{"compound": "near-interface trivalent silicon (two N back bonds, one O back bond), Si2N2O on Si(001)", "system": "3.5 Å into the amorphous Si2N2O from interface 1, total charge 0, reaction: Si-H + H′2 → Si-H′ + HH′", "method": "r2SCAN + transition-state theory with a kT/h prefactor", "remark": "one path at one site in one model; not checked against measurements", "log10 of the zero-point-corrected forward rate per second (at 125 °C)": -11.0, "log10 of the zero-point-corrected forward rate per second (at 400 °C)": -1.0, "log10 of the zero-point-corrected reverse rate per second (at 125 °C)": -19.4, "log10 of the zero-point-corrected reverse rate per second (at 400 °C)": -6.0}